Simulation summary

[harmonic transition-state theory on rev-vdW-DF2] reaction cyclo[C(CH3)(O)CHCHCHCHCH]* → PhMe* + O* on Mo(110) (remark: this method missed its lab check on barriers): log₁₀ of the forward rate constant k_f (s⁻¹) at 200 °C = 12.1, log₁₀ of the forward rate constant k_f (s⁻¹) at 300 °C = 12.3, log₁₀ of the forward rate constant k_f (s⁻¹) at 400 °C = 12.5, log10 of the site-normalized backward rate constant in s⁻¹ at unit coverages, 300 °C = -4.1